Computed values

DFT-PBEsol predicts that Au3Cd2 in C2/m (+1% uniaxial strain along [010]) has an electronic DOS in a window of about ±0.2 eV centered on the Fermi energy of 0.269 states/eV per atom, a strain energy E_s of 0.137 meV/atom and a uniaxial stress σ (positive in tension) of 0.433 GPa. DFT-PBEsol predicts that YHfFe4 in No. 216 has an electronic DOS in a window of about ±0.2 eV centered on the Fermi energy of 0.711 states/eV per atom, a spin polarization near E_F of 15.52 % and a largest atomic spin magnetic moment of 1.801 Bohr magnetons. DFT (LDA) predicts that LaMnZn2 in No. 123 (uniaxial [100] strain of -2%) has an electronic DOS in a window of about ±0.2 eV centered on the Fermi energy of 0.756 states/eV per atom, a spin polarization near E_F of -14.87 % and a largest atomic spin magnetic moment of 3.587 Bohr magnetons. SCAN gives Sr2HfRuO6 in No. 87 (uniaxial [100] strain of +2.4%) an electronic DOS in a window of about ±0.2 eV centered on the Fermi energy of 0.679 states/eV per atom and a largest atomic spin magnetic moment of 0.000 Bohr magnetons. DFT-PBEsol predicts that B2 RuGa in Pm-3m has an electronic DOS in a window of about ±0.2 eV centered on the Fermi energy of 0.893 states/eV per atom and an average band velocity magnitude at E_F of 4.823 10⁵ m/s. AM05 gives AuCr2RuO4 in No. 12 (remark: not the ground state) an electronic DOS in a window of about ±0.2 eV centered on the Fermi energy of 0.785 states/eV per atom, a spin polarization near E_F of 14.18 % and a largest atomic spin magnetic moment of 2.761 Bohr magnetons. DFT (LDA) predicts that Ti2Si in No. 166 has an electronic DOS in a window of about ±0.2 eV centered on the Fermi energy of 0.547 states/eV per atom and an average band velocity magnitude at E_F of 2.115 10⁵ m/s. rev-vdW-DF2 gives PbSnCSe in No. 160 (in the unit cell of PbSnCS) (remark: doubtful) an electronic DOS in a window of about ±0.2 eV centered on the Fermi energy of 0.300 states/eV per atom. DFT-PBE predicts that HfZrCN in No. 160 has an electronic DOS in a window of about ±0.2 eV centered on the Fermi energy of 0.240 states/eV per atom and an average band velocity magnitude at E_F of 8.534 10⁵ m/s. DFT-PBE predicts that Ca2AgSn in No. 38 (uniaxial [001] strain of -1.6%) has an electronic DOS in a window of about ±0.2 eV centered on the Fermi energy of 0.519 states/eV per atom. DFT-PBE gives platinum silicide in No. 221 an electronic DOS in a window of about ±0.2 eV centered on the Fermi energy of 0.325 states/eV per atom. BLYP gives Pd2GeIn in No. 21 an electronic DOS in a window of about ±0.2 eV centered on the Fermi energy of 0.469 states/eV per atom and an average band velocity magnitude at E_F of 6.050 10⁵ m/s. DFT (LDA) predicts that AgCu2Al in No. 166 (at p = 4.5 GPa) has an electronic DOS in a window of about ±0.2 eV centered on the Fermi energy of 0.249 states/eV per atom. LDA (VWN) gives ruthenium dioxide in No. 136 an electronic DOS in a window of about ±0.2 eV centered on the Fermi energy of 0.600 states/eV per atom. DFT-PBEsol gives SiSn in P-3m1 an electronic DOS in a window of about ±0.2 eV centered on the Fermi energy of 0.311 states/eV per atom. DFT-PBEsol predicts that NiRu2 in I4/mmm has an electronic DOS in a window of about ±0.2 eV centered on the Fermi energy of 1.202 states/eV per atom, an average band velocity magnitude at E_F of 3.814 10⁵ m/s, an unscreened plasma energy averaged over polarisation directions of 6.734 eV, an ω_p (basal plane) of 7.310 eV, a Drude plasma frequency for light polarized along c of 5.402 eV and a ρ × λ (directional average) of 4.813 10⁻¹⁶ Ω m².